Calculated properties

When antisite O on the N sublattice in disilicon dinitride oxide in No. 36 (lowest-energy configuration for each charge state) is calculated with DD-r2SCAN (remark: not checked against measurements), the V_rel (q = +1, E_F = VBM) is -5.1 Å^3, the relaxation volume ΔV_rel of the +1 charge state, Fermi energy at the conduction band edge is 5.1 Å^3, the formation energy shift per percent of tensile biaxial (001) strain, q = +1, at E_F = E_V is 76 meV/% and the strain coefficient of the formation energy for uniaxial stress along [100], tension positive, charge state q = +1, E_F = VBM is 33 meV/%. When an interstitial Cu atom in alpha-aluminum(III) oxide (in the lowest-energy configuration along its migration path) is calculated with PBEsol (remark: not checked against measurements), the V_rel (q = +1, E_F = VBM) is 10.8 Å^3 and the relaxation volume ΔV_rel of the +1 charge state, Fermi energy at the conduction band edge is 19.0 Å^3.